First-principles data

DFT (PBEsol) predicts that the (0001) facet of rhombohedral Ti-Pt-Zn compound Ti2Pt3Zn2 (R-3m, No. 166) (19.9 Å slab) has a density of electronic states g(E) within roughly 0.2 eV on either side of the Fermi level of 0.493 states/eV per atom.
DFT (LDA) predicts that a neutral Sc vacancy (site 2 of 2) in Sc6Sb3AsSe2 (C2/m) (36-atom cell) has a density of electronic states g(E) within roughly 0.4 eV on either side of the Fermi level of 0.320 states/eV per atom.
r2SCAN+D3(BJ)-ATM predicts that a neutral O vacancy (next to 3 In and 1 Zn) in MgZnIn4O8 (R3m) (28-atom cell, from the pure elements) has a ΔEf of 4.56 eV.
hybrid DFT (HSE06) gives gold replacing iron (Au_Fe) in rhombohedral FeBiO3 (R3c, No. 161) (1-in-8 replacement) a substitutional energy of 6.26 eV.
r2SCAN+SOC predicts that copper replacing platinum (Cu_Pt) in A15 PtMo3 (1-in-8 replacement) has a density of electronic states g(E) within roughly 0.4 eV on either side of the Fermi level of 0.915 states/eV per atom.
SevenNet-l3i5 (machine-learned potential) gives orthorhombic Cu-Sn-Bi compound Cu4Sn3Bi (Pmm2, No. 25) a Hill shear modulus of 19.45 GPa, a polycrystalline Young's modulus (Hill) of 53.65 GPa and a VRH Poisson's ratio of 0.379.
DFT (PBEsol) gives MgZnO2 (Pmc21) a calculated widest DOS gap near the Fermi level EF of 1.553 eV and a calculated highest occupied to lowest unoccupied eigenvalue gap of 1.553 eV. Experiment gives Mg0.5Zn0.5O (alloy) a band gap of 4.5 eV (film).
DFT (r2SCAN) gives a (110)-oriented film of PbZrF6 (lead zirconium fluoride) (≈9 Å thick, F → Cl substitution at the outermost F sites) a calculated VBM–CBM gap of 4.57 eV.
DFT (LDA) gives IrO2 (P42/mnm) a density of electronic states g(E) within roughly 0.2 eV on either side of the Fermi level of 0.481 states/eV per atom.
BEEF-vdW gives the (110) facet of tetragonal Ti-Ta-Rh compound Ti2TaRh3 (P4/mmm, No. 123) (4.1 Å slab) (remark: doubtful: it includes the strain energy of another functional's geometry) a surface energy of 2.08 J/m^2.
r2SCAN+D3(BJ)-ATM gives selenium replacing bromine (Se_Br) in rhombohedral CsBeBr3 (cesium beryllium bromide) (R3m, No. 160) (1-in-27 replacement) a total spin moment ms of the cell of 1 μB and a largest atomic spin magnetic moment of 0.402 μB.
HISS gives the (110) surface of Mg2Si3O8 (C2/m) (14.2 Å film) a calculated direct gap Eg,dir of 7.354 eV.
DFT (PBEsol) gives the (100) surface of tetragonal CsAuBr3 perovskite (I4/mmm) (7.6 Å film) a surface energy of 0.13 J/m^2.
hybrid DFT (HSE06) gives monoclinic LaAu3Ge (lanthanum gold germanide) (Cm, No. 8) (remark: doubtful: it includes the strain energy of another functional's geometry) a ΔEf of -0.57 eV/atom.
HISS gives the (100) surface of CdZnO2 (Pna21) (11.8 Å film) a calculated direct gap Eg,dir of 2.503 eV.
DFT (PBEsol) predicts that the (11-20) facet of trigonal SnSi3C2Ge2 (P3m1, No. 156) (7.2 Å slab) has an EA of 4.48 eV.
DFT (r2SCAN) gives neutral platinum on the palladium site (Pt_Pd) (site 2 of 7) in orthorhombic Pt-Pd-Bi compound PtPd14Bi (Amm2, No. 38) (32-atom supercell, elemental reference states) a ΔEf of -0.02 eV.
EAM (force field) gives the (11-20) surface of FePt2Ni2 (R3m) (6.6 Å film) a surface energy of 2.50 J/m^2.
DFT (r2SCAN) predicts that monoclinic Y4Ba2Se5S (C2/m, No. 12) has a density of electronic states g(E) within roughly 0.4 eV on either side of the Fermi level of 0.371 states/eV per atom and a mixing energy relative to BaY2S3 and BaY2Se3 in the P-3m1 structure of -4.630 meV atom⁻¹.
DFT (r2SCAN) gives Zn substituting for Hg in stannite Cu2HgGeTe4 (I-42m) (1 in 4) a substitutional energy of -0.59 eV.
DFT (r2SCAN) gives orthorhombic Y2PTe (Cmcm, No. 63) a cell length a of 4.116 Å, a cell parameter along the b axis of 7.123 Å, a unit-cell parameter c of 14.18 Å, a ρ of 5.374 g/cm³, a mean nearest-neighbor separation of 2.887 Å and an average distance from Te to its 6 nearest neighbors of 3.144 Å.
SevenNet-0+D3(BJ) (machine-learned potential) predicts that a neutral lanthanum vacancy (V_La) in orthorhombic La2ZrO5 (lanthanum zirconium oxide) (Cmcm, No. 63) (32-atom supercell, elemental reference states) has a ΔEf of 11.85 eV.
TM gives cadmium replacing magnesium (Cd_Mg) in hexagonal Mg-Ir-Cu-In compound Mg3Ir2CuIn3 (P-62m, No. 189) (1-in-9 replacement) a density of electronic states g(E) within roughly 0.4 eV on either side of the Fermi level of 0.406 states/eV per atom.
hybrid DFT (HSE06) predicts that orthorhombic Sr-Pb compound Sr2Pb (Pnma, No. 62) (remark: doubtful: it includes the strain energy of another functional's geometry) has a ΔEf of -0.64 eV/atom.
hybrid DFT (HSE06) gives neutral cobalt on the selenium site (Co_Se) in shandite Sn2Co3Se2 (supercell of 28 atoms) (remark: doubtful) a total spin moment ms of the cell of 17 μB.
r2SCAN+D3(BJ) gives trigonal ordered SnS0.75Se1.25 (P3m1, No. 156) a calculated widest DOS gap near the Fermi level EF of 1.017 eV and a calculated highest occupied to lowest unoccupied eigenvalue gap of 1.017 eV.
DFT (PBEsol) predicts that orthorhombic Hf-Ta-Nb compound HfTaNb6 (Amm2, No. 38) has a density of electronic states g(E) within roughly 0.4 eV on either side of the Fermi level of 1.391 states/eV per atom.
hybrid DFT (HSE06) predicts that orthorhombic Ba-In-Sn compound Ba5In2Sn (Fmmm, No. 69) has a density of electronic states g(E) within roughly 0.4 eV on either side of the Fermi level of 0.848 states/eV per atom.
PET-OMat-S+D3(BJ) (machine-learned potential) gives the neutral nitrogen self-interstitial (N_i) in zinc-blende GaN (gallium-rich, 32 atoms/cell) a ΔEf of 5.52 eV.
DFT (PBEsol) predicts that the (11-20) facet of hexagonal NaGeP (P63mc, No. 186) (10.9 Å slab) has a calculated direct gap Eg,dir of 0.623 eV.
hybrid DFT (HSE06) gives monoclinic HfTi2VO8 (hafnium titanium vanadium oxide) (Cm, No. 8) a calculated widest DOS gap near the Fermi level EF of 2.813 eV, a calculated highest occupied to lowest unoccupied eigenvalue gap of 2.813 eV and a largest atomic spin magnetic moment of 0.803 μB.
DFT (PBEsol) gives hexagonal SrPdSb (strontium palladium antimonide) (P-6m2, No. 187) a density of electronic states g(E) within roughly 0.2 eV on either side of the Fermi level of 0.510 states/eV per atom and an average Fermi velocity of 5.864 10⁵ m/s.